Calculated properties

RPBE + defect scattering theory predicts that Mn incorporated on the Co sublattice in CoSi₂ in Fm3̄m, No. 225 (remark: not checked against measurements; the functionals differ widely) has a specific residual resistivity (dilute limit) of 4.94 μΩ cm per at.%.
rev-vdW-DF2 gives scission of surface-bound Ir(CH₃)F₅ into surface-bound IrF₅ and CH₃ on the Al/Ir termination of IrAl(110) (remark: this method puts whole depositions too far uphill) a reaction energy for separately adsorbed reactants and products of -1.27 eV.
LC-ωPBE-D3(BJ)/SMD//B3LYP-D4 gives the aq. reaction producing SiF(OH)(SiH₃)₂ + H₂ from HF + SiH(OH)(SiH₃)₂ (undissociated molecules at 1 mol/L in pure water, no explicit solvent) (remark: checked against only a few measurements; the continuum hydrates HF too weakly) a Gibbs free energy of reaction at 25 °C of -101.3 kJ/mol.
rev-vdW-DF2 gives an adlayer of Cp on W(110) (1.78 nm² cell) (remark: not checked against measurements; a forced packing, past saturation) an integral formation energy per adsorbate at 4.5 nm⁻², CH₄(g)/H₂(g) references of 4.49 eV.
optB88-vdW//rev-vdW-DF2 gives cyclo[C(CH)CCCHCH] adsorbed on Si-terminated PtSi(011) (axes b < a < c) (remark: the same calculation in rev-vdW-DF2 missed its lab check) an energy of formation from CH₄(g) and H₂(g) of 7.77 eV.
PBE0-D3(BJ) on r²SCAN+rVV10 geometries gives the reaction Si-N + H2O → Si-OH + H-N of one molecule with one Si-N bond in a-SiCN:H with 21 at.% H (modeled as Si₄₆N₃₂C₂₆H₂₈) (at one 1.79 Å bond picked as typical, with the attacked Si bonded to 4 N, and the leaving N to 3 Si at angles of 115° and 124° to the bond) (remark: the same calculation in r2SCAN+rVV10 missed its lab check on reaction energies; the glass is a bond-switching model; this glass's gap and easiest reactions may be those of defects) a reaction energy ΔE referenced to the isolated molecule and the bare glass, negative if favorable of 1.33 eV.
r²SCAN predicts that an O atom (bonded to 1 Ga and 2 Zn; 3.84 Å from the defect) at interstitial H (charge +1; as a hydroxyl; nearest metals Ga at 2.4 Å, Ga at 2.6 Å, Zn at 2.7 Å, Zn at 2.9 Å and In at 3.2 Å) in amorphous InGaZnO4 of low density (4.75 g/cm³) (remark: not checked against measurements; a learned potential made the glass; without the cell's charged background, about 0.2 eV higher per unit of positive charge; with the core hole its sign may differ) has an initial-state oxygen 1s core-electron binding energy minus its mean value in the film without defects of -0.10 eV and an O 1s BE shift (initial state only, same atom, defective minus pristine) of 0.26 eV.
r²SCAN+rVV10 gives perovskite SrTiO₃ with 2 substitutional Al_Ti and 1 V_O in 8 formula units (lowest arrangement found, stress-free, space group Amm2) (remark: not checked against measurements; its symmetry isn't settled) an ECN of Ti of 6, a maximum atomic displacement of Ti relative to its ideal position of 0.03 Å, a mean aluminum–ligand distance of 1.851 Å, a minimum first-shell bond length R_min of Al of 1.756 Å, an ECN of Al of 4.9 and a maximum atomic displacement of Al relative to its ideal position of 0.19 Å.
r²SCAN+rVV10 predicts that EtNH2 adsorbed on hydroxylated monoclinic HfO2(-111), with 2.3 terminal OH and 2.3 bridging OH per nm² (coverage 0.76 per nm², intact) has a shortest N(adsorbate)-Hf(surface) bond length of 2.35 Å, a shortest H-bond distance r(H···O), adsorbate N-H donor of 1.90 Å, a largest change in nitrogen-hydrogen bond length on adsorption of 0.016 Å and a largest change in carbon-nitrogen bond length on adsorption of 0.011 Å.
r²SCAN predicts that silicon dangling bond with two Si neighbors and one O neighbor, near the interface of a HfO₂/SiO₂ bilayer on Si(001) (0.5 Å into the Si from interface 4, the lower (001) face of Si against SiO2, total charge 0, reaction: Si• + H2 → Si-H + H) (remark: one path at one site in one model; the released atom ends up bonded, not free; only H's modes are counted; the same calculation in HSE06 missed its lab check) has a zero-point vibrational energy (ZPVE) correction to the forward barrier height, with H of -0.151 eV, a ΔE_ZPE‡ (forward, D) of -0.107 eV, a zero-point contribution to the barrier of the back reaction with hydrogen of -0.165 eV, a ZPVE correction to the reverse reaction barrier with D of -0.117 eV, a zero-point energy correction to the reaction energy, with hydrogen of 0.014 eV and a zero-point energy correction to the reaction energy, with deuterium of 0.010 eV.
scalar-relativistic r²SCAN predicts that an isolated neutral H–Mn atom pair (lowest electronic state found, relative to the separate atoms) (remark: not checked against measurements) has an energy relative to the separated atoms at R = 1.2 Å of -0.276 eV and an energy relative to the separated atoms at R = 1.3 Å of -1.091 eV.
optB88-vdW//rev-vdW-DF2 gives the elementary step CH₃OH* → CH₃* + OH* on Mo(110) at an F precoverage of 10.7 nm⁻² (1.12 nm² cell) (remark: not checked against measurements; the layer rearranges into a lower form than its reference; the layer has a lower arrangement that the search missed) a reaction energy for separately adsorbed reactants and products of -1.29 eV.